formula	symmetry	system	functional	result
Ni4PdPt3	P4mm	-	PBEsol+DMFT	largest persistent d-electron local moment in the paramagnet 0.504 μ_B; largest instantaneous d-electron local moment 1.068 μ_B; quasiparticle mass renormalization 1.796
Cu3Au-type CrPt3	-	under biaxial strain of -1.5% in the (110) plane	PBEsol+DMFT	largest persistent d-electron local moment in the paramagnet 3.250 μ_B; largest instantaneous d-electron local moment 3.561 μ_B
CrN6VZr4	C2/m	-	PBEsol+DMFT	largest persistent d-electron local moment in the paramagnet 1.619 μ_B; largest instantaneous d-electron local moment 2.400 μ_B
CoFe3Nb2	P6_3/mmc	under an applied pressure of 4 GPa	PBEsol+DMFT	largest persistent d-electron local moment in the paramagnet 0.566 μ_B; largest instantaneous d-electron local moment 1.875 μ_B; quasiparticle mass renormalization 1.578
Nb2Pt3S6Se4	P3m1	-	PBEsol+DMFT	largest persistent d-electron local moment in the paramagnet 0.256 μ_B; largest instantaneous d-electron local moment 1.709 μ_B; quasiparticle mass renormalization 1.156
H6LaNaRu	F-43m	-	PBEsol+DMFT	largest persistent d-electron local moment in the paramagnet 0.000 μ_B; largest instantaneous d-electron local moment 1.286 μ_B
Ca2MoO4	I4/mmm	-	PBEsol+DMFT	largest persistent d-electron local moment in the paramagnet 0.708 μ_B; largest instantaneous d-electron local moment 1.796 μ_B; quasiparticle mass renormalization 1.795
F4Tl2V	I4/mmm	under biaxial strain of -2% in the (110) plane	PBEsol+DMFT	largest persistent d-electron local moment in the paramagnet 2.956 μ_B; largest instantaneous d-electron local moment 2.998 μ_B
CuMo2O8Zn	P-1	under an applied pressure of 4 GPa	PBEsol+DMFT	largest persistent d-electron local moment in the paramagnet 0.823 μ_B; largest instantaneous d-electron local moment 0.936 μ_B
BHfRh3	Pm-3m	-	PBEsol+DMFT	largest persistent d-electron local moment in the paramagnet 0.043 μ_B; largest instantaneous d-electron local moment 1.211 μ_B
NNiSSc	P4/mmm	-	PBEsol+DMFT	largest persistent d-electron local moment in the paramagnet 0.218 μ_B; largest instantaneous d-electron local moment 1.083 μ_B; quasiparticle mass renormalization 1.540
hcp Co	P63/mmc	-	PBEsol+DMFT	largest persistent d-electron local moment in the paramagnet 0.633 μ_B; largest instantaneous d-electron local moment 1.579 μ_B; quasiparticle mass renormalization 1.991